We ran vdW-DF3-opt2 on SnC2N4 [Pn-3m] and found that its lowest optical phonon at the zone centre (negative if imaginary) is -155.3 cm⁻¹.
When Mo2P3 [P-6m2] (+0.75% biaxial strain in the (0001) plane) is calculated with DFT (PBEsol), the volume is 15 Å³ per atom.
When MgPb3S2Se2 [Pmm2] is calculated with vdW-DF2, the volume is 29 Å³ per atom.
When Pb6S5 [C2/m] is calculated with AM05, the density of states within about 0.4 eV of the Fermi level is 0.190 states/eV per atom.
We ran r2SCAN+rVV10 on CuGa5Te8 [P-42m] and found that its calculated band gap is 0.6 eV.
We ran DFT (r2SCAN) on Sr3SeTe2 [P-3m1] and found that its formation energy is -2.1 eV per atom.
When In2Ga3AlAs6 [P-4m2] is calculated with LAK (remark: doubtful: it includes the strain energy of another functional's geometry), the formation energy is -0.5 eV per atom.
We ran PET-OMat-S (machine-learned potential) on Pb3Si11 [I-4m2] (remark: metallic, and in good metals electrons carry most of the heat; the lattice part leaves out scattering by electrons, so may be too high) and found that its lowest optical phonon at the zone centre (negative if imaginary) is 33.86 cm⁻¹, its mean lattice thermal conductivity at 300 K is 15.73 W/(m K), its lattice thermal conductivity across the c axis at 300 K is 21.08 W/(m K) and its mean lattice thermal conductivity at 300 K with a single isotope of each element is 16.15 W/(m K).
We ran HSE06+D3(BJ) on Al2Se5 [C2/m] (remark: doubtful: the k-points may have missed a band edge, or a crossing of bands) and found that its calculated band gap is 2.1 eV.
We ran optB86b-vdW on InGa6Sb5As2 [R3m] and found that its density of states within about 0.4 eV of the Fermi level is 0.054 states/eV per atom.
We ran GFN1-xTB (tight binding) on CuAu-I Ga0.5Al0.5As (-2.25% biaxial strain in the (100) plane, other dimensions held) and found that its energy relative to the unstrained cell is 11.10 meV/atom and its mean in-plane stress, positive in tension is -3.662 GPa.
When LuSbS [I4/mmm] is calculated with mBEEF, the volume is 22 Å³ per atom.
We ran DFT-LDA on PdAuIn4 [P4/mmm] and found that its density of states within about 0.2 eV of the Fermi level is 0.345 states/eV per atom.
We ran DFT (PBEsol) on Ba2LaNbO6 [I4/m] and found that its static dielectric constant is 59. Measurements on Ba2LaNbO6 (phase not stated) find a static permittivity of 37.4 (ceramic, at 7.2 GHz).
We ran EAM (force field) on Ni5Pb [R32] and found that its volume is 15 Å³ per atom.
We ran DFT (PBEsol) on half-Heusler TiCoAs [F-43m] and found that its volume is 14 Å³ per atom.